NbTiCl$_{6}$ [Fm-3m]
functional: SevenNet-0 (machine-learned potential)
bulk modulus: 34 GPa

TiZrO$_{4}$ [P2$_{1}$/m], at 9 gigapascals
functional: DFT-r2SCAN
lattice constant a: 5.608 Å
lattice constant b: 3.328 Å
lattice constant c: 7.367 Å
density: 5.426 g/cm³
mean distance to the nearest neighbour: 1.963 Å
shortest distance from Ti to its first shell of neighbours: 1.898 Å
experiment: TiZrO4 (orthorhombic, Pbcn) at ambient pressure: density 5.06 g/cm³